DFT results

compound  case  method  remark  ²⁷Al Fermi contact coupling A_iso [MHz]  axial part b of the aluminum-27 hyperfine interaction (A∥ = A_iso + 2b) [MHz]
AlN  hafnium–scandium complex (Hf_Al–Sc_Al), charge 0, spin 1/2, about C1 symmetry, nucleus: Al with 4 N at 1.84 to 1.91 Å, 3.14 Å from the atom with the most spin  r2SCAN on HSE06 geometries  the isotropic part lacks core polarization  17.3  0.82